Simulation summary

Q: What does r²SCAN give for Ni9Mn2Mo (space group P4/mmm, tetragonal)?
A: The volume dependence of the magnetic moment, ∂ln m/∂ln V is 0.58 and the incompressibility K is 205 GPa.